Simulation summary

As dangling bond (backed by one As, one Ga and one In) with O in place of the As near the interface of Al2O3 on As-terminated In0.5Ga0.5As(001), depth 0.9 Å in the In0.5Ga0.5As, upper As-terminated (001) face against Al2O3, interface 1
functional: TASK
remark: one site in one model; shallow levels aren't counted; includes a wider rearrangement of the stack
equilibrium defect charge state across the full band gap of In0.5Ga0.5As: -2 e